DFT results

RbGeSbBr6 (space group P312), (11-20) face, film thickness 10.8 Å by rev-vdW-DF2 -> valence band maximum below the vacuum level 6.39 eV
InGa5Al4P6Sb4 (space group C2) by DFT (PBEsol) -> hole eff. mass (directional harmonic avg.) 0.172 mₑ, formation energy referenced to the Imm2 phases of In3Al2P3Sb2 and Ga3Al2P3Sb2 0.392 meV per atom